DFT results

Compound & Case & Theory & Remark & Spin-orbit correction to the Fermi level's depth below the valence band maximum of the undoped host with rigid bands at the same hole density [eV] \\
\hline
CdTe (F-43m) with N on 3.12% of the Te sites (4.5×10²⁰ cm⁻³) & periodic array of neutral dopants, at the undoped r2SCAN+rVV10 lattice & r2SCAN & not checked against measurements & 0.107 \\